Simulation summary

Q: What does PBE0-D3(BJ) on r2SCAN+rVV10 geometries give for the reaction Si-N + NH3 → Si-NH2 + H-N of one molecule with one Si-N bond in amorphous SiBCN (hydrogen content 8 at.%, cell composition Si28B24N54C8H10) (lowest value found among bonds of this type) (remark: barely checked against measurements; the glass is a bond-switching model; this glass's gap and easiest reactions may be those of defects; probably about 0.2 eV too low, to judge by coupled cluster on molecules)?
A: The transition-state energy (relative to the free gas and the empty glass) is -0.74 eV.